one additional C atom incorporated in an amorphous WN matrix, strongest binding site per cell, averaged across cells
functional: r²SCAN
remark: a most stable site has a host atom moved to another place, and a lower one may have been missed; a learned potential made the glass
first-neighbour distance of C: 2.03 Å
first-shell coordination number of C: 5.3